Crystal, Case, Functional, Remark, Result
amorphous indium gallium oxide with an atomic In:Ga ratio of 1:5, "O atom (bonded to 3 Ga; 2.58 Å from the defect) at an O vacancy holding one H (charge -1; as H on metal; the missing O was bonded to 1 In and 2 Ga; nearest metals Ga at 1.3 Å, Ga at 1.8 Å, In at 2.4 Å, Ga at 3.1 Å and Ga at 3.6 Å)", r2SCAN, "such values missed their lab check; a learned potential made the glass; the structure isn't a minimum in HSE06; it may ionize in a larger cell; metals trap two of the electrons, and in HSE06 such forms are almost never as stable as charge +1", NQCC C_Q for ¹⁷O 4.64 MHz; asymmetry ηQ of the quadrupole coupling tensor 0.20
amorphous gallium zinc oxide with an atomic Ga:Zn ratio of 1:1, "O atom (bonded to 2 Ga and 1 Zn; 2.87 Å from the defect) at an O vacancy with one H 3.9 Å away (charge -1; as H on metal; the missing O was bonded to 3 Ga; the metals nearest to the vacant site are Ga at 1.3 Å, Ga at 1.5 Å, Zn at 1.8 Å, Zn at 3.2 Å and Zn at 3.3 Å)", HSE06 on r2SCAN geometries, such values missed their lab check; a learned potential made the glass; metals trap two of the electrons, NQCC C_Q for ¹⁷O -5.34 MHz
amorphous indium gallium oxide with an atomic In:Ga ratio of 1:1, "O atom (bonded to 4 In; 3.70 Å from the defect) at an O vacancy (charge +2; the missing O was bonded to 3 In and 1 Ga; nearest metals In at 2.4 Å, In at 2.4 Å, Ga at 2.5 Å, In at 2.6 Å and Ga at 3.1 Å)", r2SCAN, such values missed their lab check; a learned potential made the glass; includes a lasting rearrangement of the glass, NQCC C_Q for ¹⁷O -0.93 MHz; asymmetry ηQ of the quadrupole coupling tensor 0.85
amorphous indium gallium oxide with an atomic In:Ga ratio of 1:2, "O atom (bonded to 2 In and 1 Ga; 2.96 Å from the defect) at an O vacancy (charge +2; the missing O was bonded to 1 In and 2 Ga; nearest metals In at 2.4 Å, Ga at 2.5 Å, Ga at 2.6 Å, Ga at 2.8 Å and Ga at 3.2 Å)", HSE06 on r2SCAN geometries, such values missed their lab check; a learned potential made the glass; includes a lasting rearrangement of the glass, NQCC C_Q for ¹⁷O 6.24 MHz
amorphous In-Ga oxide (In:Ga = 2:1), "O atom (bonded to 2 In and 2 Ga; 3.39 Å from the defect) at an O vacancy holding one H (charge +1; as H on metal; the missing O was bonded to 2 In and 1 Ga; nearest metals Ga at 1.9 Å, In at 2.3 Å, In at 2.6 Å, In at 3.2 Å and In at 3.4 Å)", r2SCAN, such values missed their lab check; a learned potential made the glass, NQCC C_Q for ¹⁷O 2.44 MHz; asymmetry ηQ of the quadrupole coupling tensor 0.77